The reaction O-WF5* + BEt3 → O-WEtF4* + BEt2F (ligand swap with a co-reactant; following O-H* + WF6 → O-WF5* + HF; the grafted W is bonded to one O of the surface) on α-cristobalite SiO₂(101) with single silanols (one OH per surface Si) at 4.9 per nm² (lateral cell area of 1.63 nm²) was studied in rev-vdW-DF2//r2SCAN+rVV10 (remark: not checked against measurements), where its forward reaction barrier from the adsorbed state equals 1.31 eV, its ETS − E(separated reactants) equals 0.83 eV, its reverse activation barrier measured from the adsorbed final state equals 0.98 eV and its overall reaction barrier, maximum energy rise from any state to a subsequent state, including product desorption equals 1.31 eV.
Within HSE06 on r2SCAN+rVV10 geometries, lutetium-doped AlN, hexagonal BN-like polymorph with planarity enforced, 16.7% cation-site doping (stress-free, Al₄₀Lu₈N₄₈ SQS supercell, one configuration) (remark: this method missed its lab check) is found to have a computed band gap (counting any defect levels) of 3.6 eV.
The N_{C}–V_{Si} pair in 4H-SiC (4H polytype, charge -3, on the Si site with 4 C at 1.88 to 1.89 Å and the C site with 4 Si at 1.88 to 1.90 Å, atom: Si with 1 N at 1.76 Å and 3 C at 1.88 to 1.90 Å, 1.8 Å from the defect) was studied in PBEsol ΔSCF on r2SCAN geometries (remark: such values missed their lab check; the frozen core may make Si's shifts 10 to 20% too large), where its Si 2p binding energy shift with respect to the corresponding site in the pristine bulk equals -0.68 eV and its Si 2p core-level binding energy shift relative to the average over Si sites in the perfect crystal equals -0.66 eV.
HCOOH* dissociation to COOH* + H* on CH₂CHCH₂/Rh(111) with 3.0 CH₂CHCH₂ species/nm² (lateral cell area: 1.01 nm²) was studied in RPBE//rev-vdW-DF2 (remark: the clean surface's value is doubtful), where its change in apparent activation energy relative to the clean surface, both measured from the gas phase equals 0.38 eV.
a cluster of 5 Al atoms on the clean (100) surface of distorted cubic TaN (most stable flat-lying geometry) was studied in DFT-PBEsol (remark: a soft, vacancy-free slab, unlike the real crystal), where its shortest Al-Al distance in the cluster equals 2.88 angstrom, its minimum distance to surface N atoms equals 1.97 angstrom, its overall charge state of the cluster from Bader charge analysis equals 2.45 e, its Hirshfeld-partitioned net spin moment on the supported cluster equals 0.0 μ_B and its E_adh (vs. isolated cluster at its as-adsorbed geometry, positive if bound) equals 11.34 eV.
the reaction SiClCH3* → CH3* + SiCl* on Si-terminated TaSi2(10-12) was studied in rev-vdW-DF2 (remark: not checked against measurements), where its ΔEr (each adsorbed species calculated separately) equals -0.35 eV.
Within harmonic transition-state theory on optB88-vdW//rev-vdW-DF2, the reaction CCC* → C2* + C* on Si-terminated C54-TiSi2(111) (remark: the same calculation in rev-vdW-DF2 missed its lab check on barriers; the surface itself rearranges) is found to have a log10 of the rate constant of the forward reaction in s⁻¹ at 200 °C of 1.4, a log10 of the rate constant of the forward reaction in s⁻¹ at 300 °C of 3.5, a log10 of the rate constant of the forward reaction in s⁻¹ at 400 °C of 5.0 and a base-10 logarithm of the per-site reverse rate constant in s⁻¹ at 300 °C and unit coverages of 4.3.
Within RPBE on rescaled r2SCAN geometries, a suspended (101̄0)-oriented film, 1.12 nm in thickness, of MoP in P6̄m2 (8 atomic layers thick, different top and bottom surfaces, ordered adsorption of H (9.7 atoms/nm²) on the P-terminated top only, conduction along [0001] at 300 K) (remark: not checked against measurements) is found to have a ballistic conductance per unit width at E − EF = -0.2 eV of 9.37 G₀/nm, a ballistic conductance per unit width at E − EF = -0.1 eV of 7.32 G₀/nm, a ballistic conductance per unit width at E − EF = +0.1 eV of 7.10 G₀/nm and a ballistic conductance per unit width at E − EF = +0.2 eV of 7.81 G₀/nm.
dissociation of adsorbed SiBr₂CH₃ into SiBrCH₃* and Br* on Si-terminated t-WSi₂(112) (tetragonal) was studied in harmonic transition-state theory on optB88-vdW//rev-vdW-DF2 (remark: the same calculation in rev-vdW-DF2 missed its lab check on barriers; no saddle, as the path falls straight to the products), where its log10 of the rate constant of the forward reaction in s⁻¹ at 200 °C equals 7.2, its log10 of the rate constant of the forward reaction in s⁻¹ at 300 °C equals 8.1, its log10 of the rate constant of the forward reaction in s⁻¹ at 400 °C equals 8.7 and its base-10 logarithm of the per-site reverse rate constant in s⁻¹ at 300 °C and unit coverages equals 5.0.
Within r2SCAN-D4//ωB97X-D3(BJ), the gas-phase dissociative electron attachment e⁻ + SiCl3 → SiCl2⁻ + Cl (remark: not checked against measurements) is found to have a 0 K thermochemical threshold energy of 1.79 eV.
Within ωB97X-D3(BJ), the gas-phase oxidative addition Ir(MeCp) + NH3 → IrH(MeCp)(NH2) is found to have an entropy change from separated reactants to the transition state on the singlet potential energy surface at 298 K and 1 bar of -163.5 J/(mol K) and a zero-point energy correction to the activation enthalpy from separated reactants (singlet pathway) of -0.3 kJ/mol.
Within DFT-r2SCAN, the point defect N_{Ga} in GaN (charge 0, atom: Ga with 4 N at 1.84 to 1.97 Å, 3.4 Å from the defect) is found to have a ground-state Bader charge of Ga of 1.62 e and a Δq_Bader(Ga) relative to the pristine bulk of 0.01 e.
Within dielectric-dependent range-separated hybrid r2SCAN, substitutional Hf on the Mo site with an adjacent H adatom in freestanding single-layer 2H-MoS₂ (remark: the same atoms are lower as another defect; such values missed their lab check) is found to have a charge-state transition level (1+/0) referenced to the VBM of 0.26 eV, a charge-state transition level (1+/0) under the CBM of 2.49 eV, an absolute (+1/0) transition level (vacuum level = 0) of -6.40 eV, a charge-state transition level (0/1-) referenced to the VBM of 1.18 eV, a charge-state transition level (0/1-) under the CBM of 1.57 eV and an absolute (0/-1) transition level (vacuum level = 0) of -5.48 eV.
Mg on C's site next to interstitial H in C in Fd-3m (charge +1, Cs but nearly C3v symmetry) was studied in PBEsol at r2SCAN's lattice, where its H–C bond length at the defect equals 1.036 angstrom.
Within DFT-r2SCAN, an O atom (bonded to 3 Ga at 1.80 to 1.93 Å) in amorphous phase of In-Ga-Zn-O with 1:3:2 cation stoichiometry (melt-quench model no. 7, without defects) (remark: such values missed their lab check; a learned potential made the glass) is found to have a C_Q(¹⁷O) of 4.96 MHz and a ηQ of 0.39.
Within transition-state theory on rev-vdW-DF2//r2SCAN+rVV10, the reaction [C2H3O2]* + Ru(chd)(CO)3 → [C2H3O2]Ru(chd)(CO)2* + CO (Ru(chd)(CO)3 = tricarbonyl(1,3-cyclohexadiene)ruthenium) at a full inhibitor layer of acetic acid (bound by AcOH → C2H3O2* + ½ H2; 7.6 per nm²), less one molecule per cell, on clean Ru(0001) surface (A = 1.57 nm², P = 10 Pa) (remark: not checked against measurements; from a constrained structure, not a true saddle; with estimated vibrations) is found to have a log k (base 10, k in s⁻¹) for the surface reaction from the adsorbed state at 250 °C of -11.3.